Calculated properties

gaseous IrI(CO)2⁻, doublet, anion of: dicarbonyliodoiridium
functional: ωB97X-D3(BJ)
r(Ir-I): 2.638 angstrom
center–ligand internuclear distance R(Ir–C): 1.835 angstrom
C-Ir-C bond angle: 97 deg
smallest ∠(C–Ir–I): 121 deg
max. bond angle C-Ir-I: 143 deg